First-principles data

Al1 Ga1 O6 Sc2 [Cm] by MACE-MPA-0 (machine-learned potential) => E_form -3.04 eV per atom
O4 Si1 Ti1 [Cmmm], (010) in-plane biaxial strain of +0.5% by PET-MAD-S 1.6 (machine-learned potential) => cell volume per atom 9.2 Å³/atom
Ag1 Al4 [P-6m2] by SevenNet-l3i5 (machine-learned potential) => cell volume per atom 16.7 Å³/atom
Ga5P3As2 [R3m], on the lattice of Al5P3As2 by DFT-PBE => lowest q = 0 optical phonon frequency ν_opt (minus sign if imaginary) 47.35 cm-1